Simulation summary

## monoclinic Li3Ca2USe6 (C2/m, monoclinic)
DFT-r2SCAN results
Bader volume averaged over Li sites: 4.2 Å³
Bader volume averaged over Ca sites: 13.6 Å³
Bader volume averaged over U sites: 19.4 Å³
Bader volume averaged over Se sites: 37.4 Å³

## tetragonal Ta2VFe5B2 (P4/mbm, tetragonal)
DFT-r2SCAN results
D(EF): 0.32 per eV per atom

## tetragonal Ba2Ag3GaGe4 (P-4m2, tetragonal)
DFT-r2SCAN results
reflectivity (450 nm): 48 %
reflectivity (550 nm): 49 %
reflectivity (633 nm): 46 %
reflectivity (650 nm): 47 %

## CrTa3S6 (P6322)
DFT-r2SCAN results
Cr 3d partial density of states at the Fermi level per eV per Cr atom: 0.51
Ta 5d partial density of states at the Fermi level per eV per Ta atom: 0.23
S 3p partial density of states at the Fermi level per eV per S atom: 0.054

## tetragonal Mg7Ag (I4/mmm, tetragonal)
DFT-r2SCAN results
interband imaginary permittivity ε″ at 3 eV: 2.2
interband imaginary permittivity ε″ at 5 eV: 0.62

## TiRh2 (Cmmm)
DFT-r2SCAN results
ε′(633 nm): 3.7
imaginary dielectric function ε2(633 nm): 39

## hexagonal ErAgSn (P63mc, hexagonal)
DFT-r2SCAN results
lightness (L*): 80
CIELAB a*: -1
CIELAB b*: 8
metric chroma C*ab: 8

## trigonal SrPdWO6 (P312, trigonal)
DFT-r2SCAN results
bulk modulus: 102 GPa

## monoclinic AgTa(PO4)2 (C2/m, monoclinic)
DFT-r2SCAN results
number of electrons in occupied 4d states per Ag atom: 9.8
DOS-weighted average of E − E_VBM over occupied Ag 4d states: -1.15 eV
number of electrons in occupied 5d states per Ta atom: 2.3
DOS-weighted average of E − E_VBM over occupied Ta 5d states: -6.13 eV
number of electrons in occupied 3p states per P atom: 1.0
DOS-weighted average of E − E_VBM over occupied P 3p states: -6.42 eV

## rhombohedral Cs8PaO6 (R-3, rhombohedral)
r2SCAN+rVV10 results
magnetization M: 0.05 μB/atom

## ScMgNi10 (Pmmm)
DFT-r2SCAN results
principal component of the electric field gradient at the scandium site: 3.76 ×10²¹ V/m²
(Vxx − Vyy)/Vzz at the Sc site: 0.04
magnitude of the Sc quadrupole coupling constant: 20.0 MHz
highest pure quadrupole resonance frequency of scandium: 4.29 MHz
principal component of the electric field gradient at the magnesium site: 1.70 ×10²¹ V/m²
(Vxx − Vyy)/Vzz at the Mg site: 0.00

## rhombohedral YbCmO4 (R-3m, rhombohedral)
DFT-r2SCAN results
ε′(633 nm): 3.1
imaginary dielectric function ε2(633 nm): 4.3

## monoclinic Na2LaNpS4 (P2/m, monoclinic)
DFT-r2SCAN results
dNN(Np–S): 2.83 angstrom
dNN(La–S): 2.89 angstrom
dNN(Na–S): 2.95 angstrom

## orthorhombic K6O2BrCl (Cmmm, orthorhombic)
r2SCAN+rVV10 shifted to the HSE06 gap results
theoretical optical absorption onset relative to Eg: 0.06 eV
threshold energy for direct absorption of 10 per micrometer: 5.26 eV
direct optical absorption coefficient α at λ = 589 nm: 0.00 per μm
η_max of an ideal 0.5 μm thick solar cell (direct transitions only): 13.8 %

## orthorhombic La3NiGa2 (Pnma, orthorhombic)
DFT-r2SCAN results
La 5d partial density of states at the Fermi level per eV per La atom: 0.65
La 4f partial density of states at the Fermi level per eV per La atom: 0.080
Ni 3d partial density of states at the Fermi level per eV per Ni atom: 0.40
Ga 4s partial density of states at the Fermi level per eV per Ga atom: 0.014
Ga 4p partial density of states at the Fermi level per eV per Ga atom: 0.73

## orthorhombic Cs2RbOCl (Cmcm, orthorhombic)
r2SCAN+rVV10 results
dNN(Rb–O): 2.80 angstrom
dNN(Cs–O): 2.88 angstrom
dNN(Rb–Cl): 3.25 angstrom